DFT results

B3LYP-D4/C-PCM with no outer waters gives the uncharged aqueous species [Sb(SO4)(OH)(H2O)2] (seesaw, singlet, ligand bound by 1 sulfuryl O; ligand, in any protonation state: sulfate) a d(O–H) of the most positively charged hydrogen of 0.975 Å, a vibrational zero-point energy of 210.7 kJ mol⁻¹ and a CN(Sb) of 4.
B3LYP-D4/C-PCM with no outer waters predicts that aqueous [Y(C2H3O2)(H2O)6]²⁺ (dodecahedral, singlet, ligand bound by 2 carboxyl O; ligand, in any protonation state: acetate) has a d(O–H) of the most positively charged hydrogen of 0.971 Å, a vibrational zero-point energy of 511.3 kJ mol⁻¹ and a CN(Y) of 8.
B3LYP-D4/C-PCM with no outer waters predicts that [Mg(OH)(H2O)5]⁺ in aqueous solution (singlet octahedral complex) has a d(O–H) of the most positively charged hydrogen of 0.970 Å, a vibrational zero-point energy of 346.4 kJ mol⁻¹ and a CN(Mg) of 6.
B3LYP-D4/C-PCM with no outer waters predicts that the uncharged aqueous species [Fe(C2H6O7P2)(OH)(H2O)3] (octahedral, sextet, ligand bound by 2 phosphoryl O, protonated at alcohol O and phosphoryl O ×2; ligand, in any protonation state: 1-hydroxyethane-1,1-diphosphonate) has a d(O–H) of the most positively charged hydrogen of 0.974 Å, a vibrational zero-point energy of 515.9 kJ mol⁻¹ and a CN(Fe) of 6.
B3LYP-D4/C-PCM with no outer waters gives aqueous-phase [Ga(NH3)3(H2O)3]3+ (singlet octahedral complex) a d(O–H) of the most positively charged hydrogen of 0.974 Å, a vibrational zero-point energy of 509.9 kJ mol⁻¹ and a CN(Ga) of 6.
B3LYP-D4/C-PCM with no outer waters gives the uncharged aqueous species [PtCl2(OH)2(H2O)2] (singlet octahedral complex) a d(O–H) of the most positively charged hydrogen of 0.977 Å, a vibrational zero-point energy of 212.0 kJ mol⁻¹ and a CN(Pt) of 6.
B3LYP-D4/C-PCM with no outer waters gives the uncharged aqueous species [RuF4(H2O)2] (octahedral, S = 1) a d(O–H) of the most positively charged hydrogen of 0.975 Å, a vibrational zero-point energy of 156.3 kJ mol⁻¹ and a CN(Ru) of 6.
B3LYP-D4/C-PCM with no outer waters gives the aqueous species Ru(C3H5O3)(H2O)4²⁺ (octahedral, doublet, ligand bound by 1 alcohol OH and 1 carboxyl O, protonated at coordinated alcohol O; ligand, in any protonation state: L-lactate) a d(O–H) of the most positively charged hydrogen of 0.974 Å, a vibrational zero-point energy of 494.3 kJ mol⁻¹ and a CN(Ru) of 6.
B3LYP-D4/C-PCM with no outer waters predicts that the aqueous species Ca(NH2OH)(H2O)7²⁺ (square antiprismatic, singlet, ligand bound by 1 O on N, protonated at amine N; ligand, in any protonation state: hydroxylamine) has a d(O–H) of the most positively charged hydrogen of 0.970 Å, a vibrational zero-point energy of 549.6 kJ mol⁻¹ and a CN(Ca) of 8.
B3LYP-D4/C-PCM with no outer waters gives the aqueous species In(NO3)(H2O)5²⁺ (octahedral, singlet, ligand bound by 1 O; ligand, in any protonation state: nitrate) a d(O–H) of the most positively charged hydrogen of 0.974 Å, a vibrational zero-point energy of 367.3 kJ mol⁻¹ and a CN(In) of 6.
B3LYP-D4/C-PCM with no outer waters predicts that the uncharged aqueous species [TeCl4(H2O)2] (singlet octahedral complex) has a d(O–H) of the most positively charged hydrogen of 0.973 Å, a vibrational zero-point energy of 136.5 kJ mol⁻¹ and a CN(Te) of 6.
B3LYP-D4/C-PCM with no outer waters predicts that aqueous [Cu(C4H13N3)(H2O)2]²⁺ (square pyramidal, doublet, ligand bound by 3 amine N; ligand, in any protonation state: diethylenetriamine) has a d(O–H) of the most positively charged hydrogen of 0.972 Å, a vibrational zero-point energy of 629.5 kJ mol⁻¹ and a CN(Cu) of 5.
B3LYP-D4/C-PCM with no outer waters gives [TeO(C2H4NO2)(OH)4]- (solvent: water) (octahedral, singlet, ligand bound by 1 amine N; ligand, in any protonation state: glycinate) a d(O–H) of the most positively charged hydrogen of 0.974 Å, a vibrational zero-point energy of 334.3 kJ mol⁻¹ and a CN(Te) of 6.
B3LYP-D4/C-PCM with no outer waters predicts that the aqueous species Zn(NH3)3(H2O)3²⁺ (distorted octahedron, spin multiplicity 1) has a d(O–H) of the most positively charged hydrogen of 0.970 Å, a vibrational zero-point energy of 487.3 kJ mol⁻¹ and a CN(Zn) of 6.
B3LYP-D4/C-PCM with no outer waters gives aqueous [Ce(HO2)2(H2O)5]²⁺ (distorted tricapped trigonal prismatic, singlet, ligand bound by 2 O and 2 OH, protonated at coordinated O ×2; ligand, in any protonation state: peroxide) a d(O–H) of the most positively charged hydrogen of 0.971 Å, a vibrational zero-point energy of 405.0 kJ mol⁻¹ and a CN(Ce) of 9.
B3LYP-D4/C-PCM with no outer waters predicts that C4H4O6²⁻(aq) (singlet, protonated at alcohol O ×2; ligand, in any protonation state: L-tartrate) has a d(O–H) of the most positively charged hydrogen of 0.979 Å and a vibrational zero-point energy of 233.3 kJ mol⁻¹.